Computed values

With r2SCAN with half a core hole, we obtain for an O atom (neighbours Ga at 1.81 Å (which has 4 O), Ga at 1.94 Å (6 O), Ga at 2.00 Å (6 O)) in Ga2O3 in the amorphous state (non-defective cell, melt-quench realization 5, spectrum broadened by 1 eV, photon energies calibrated using the experimental ZnO peak) (remark: not checked against measurements; a learned potential made the glass) an oxygen K-edge photoabsorption cross section at peak 1 of 2 of 1.01 Mb and a peak absorption cross section at the oxygen K edge (2nd peak out of 2) of 1.40 Mb. With r2SCAN ΔSCF on r2SCAN+rVV10 geometries, we obtain for a Cl atom (bonded to Hf of the surface) of reacted HCl (split into Cl (on Hf) and H (on O)) on amorphous HfO2 with 6.7 F per nm² (coverage 0.84 per nm²) (remark: its lab check passed, but had no case like this; one small patch, and a learned potential made the glass; the surface is metastable, as it has a lower form; other products may be lower) a Cl 2p3/2 BE (vs. E_vac of the adsorbate-free surface, one-point calibration to experiment) of 203.35 eV.